Calculated properties

| compound | space group | case | theory | result |
|---|---|---|---|---|
| LiNiO2 | C2/m | neutral O vacancy, O-rich | r²SCAN+U | formation enthalpy 2.30 eV |
| LaCdAsTe | P-3m1, No. 164 | - | G0W0 from r²SCAN (with r²SCAN's spin-orbit coupling added) | calculated E_g^dir (G0W0+SOC) 0.68 eV; calculated ΔE_g (direct minus fundamental, SOC-corrected G0W0) 0.02 eV |
| TeSe2 | C2, No. 5 | - | r²SCAN+rVV10 | bulk modulus 22 GPa |
| Ba14AcBi7In6O42 | R-3, No. 148 | - | r²SCANh | atomic volume 15.4 Å³/atom |